Simulation summary

[DFT (PBEsol)] orthorhombic scandium oxide fluoride (Pnma, No. 62), S_O, site fraction 1/16: substitutional energy = 4.69 eV
[MACE-MPA-0 (machine-learned potential)] wurtzite zinc(II) oxide, Na_Zn, site fraction 1/18: substitutional energy = 0.43 eV
[hybrid DFT (HSE06)] tetragonal ordered Sn0.25Si0.25Ge0.5 (P-4m2, No. 115), Ga_Si (site 2 of 2), site fraction 1/6 (remark: doubtful: it includes the strain energy of another functional's geometry): substitutional energy = 0.03 eV
[r2SCAN+SOC] tetragonal Ti2Pd9Al (P4/mmm, No. 123), Zn_Al, site fraction 1/4 (remark: doubtful: it includes the strain energy of another functional's geometry): substitutional energy = 1.05 eV
[DFT (r2SCAN)] B1 yttrium mononitride, Pb_Y, site fraction 1/16: substitutional energy = 6.10 eV
[DFT (PBEsol)] tetragonal ordered CuIn0.5Ga0.5Se2 (I-42m, No. 121), Cd_Ga, site fraction 1/4: substitutional energy = 0.52 eV
[hybrid DFT (HSE06)] tetragonal Ca2RuRh3Si4 (P-4m2, No. 115), Co_Rh (site 2 of 3), site fraction 1/12: substitutional energy = 1.95 eV
[mBEEF] monoclinic ordered HfSe1.5Te0.5 (Pm, No. 6), Bi_Se (site 2 of 3), site fraction 1/12 (remark: doubtful: it includes the strain energy of another functional's geometry): substitutional energy = 2.81 eV
[hybrid DFT (HSE06)] trigonal CV2 (P-3m1, No. 164), Cl_C, site fraction 1/9 (remark: doubtful): substitutional energy = 3.66 eV
[DFT (r2SCAN)] orthorhombic Sr2Cu3O5 (Cmmm, No. 65), In_Sr, site fraction 1/8: substitutional energy = 3.57 eV
[DFT (LDA)] rhombohedral ordered Ga0.75Al0.25N (R3m, No. 160), As_N (site 4 of 4), site fraction 1/16 (remark: doubtful: it includes the strain energy of another functional's geometry): substitutional energy = 5.07 eV
[DFT (r2SCAN)] trigonal LiBa3Ta2O9 (P-3m1, No. 164), Nb_Ta, site fraction 1/6 (remark: doubtful): substitutional energy = 0.68 eV